Computed values

We ran DFT-r2SCAN on Re transport along the Σ11 (113)/[1-10] symmetric tilt grain boundary in face-centred cubic Ir (remark: this method missed its lab check) and found that its Q ∥ [1-10] (incl. any defect formation) is 3.08 eV and its Q ∥ [33-2] (incl. any defect formation) is 4.62 eV.